## 2H-aluminum nitride, V_N-Li_Al associate, charge -2, spin 1/2, about Cs symmetry, nucleus: Al with 4 N at 1.86 to 1.91 Å, 5.86 Å from the atom with the most spin, mean of 2 alike
r2SCAN on HSE06 geometries results
remark: the isotropic part lacks core polarization
²⁷Al isotropic hyperfine coupling constant: 16.2 MHz
²⁷Al dipolar hyperfine coupling b (A∥ = a_iso + 2b): 1.42 MHz

## corundum (alumina), Zn_Al-La_Al associate, charge 0, spin 1/2, about C1 symmetry, nucleus: Al with 6 O at 1.85 to 1.98 Å, 1.85 Å from the atom with the most spin
r2SCAN on HSE06 geometries results
remark: the isotropic part lacks core polarization
²⁷Al isotropic hyperfine coupling constant: -13.5 MHz
²⁷Al dipolar hyperfine coupling b (A∥ = a_iso + 2b): 0.66 MHz